When InGa$_2$Al$_2$As$_5$ (Cm) is calculated with PET-MAD-S 1.6 (machine-learned potential) (remark: doubtful: the cell and its end members may not have kept one structure), the energy of mixing from In3Al2As5 and Ga3Al2As5 in the C2/m structure is 4.807 meV/atom.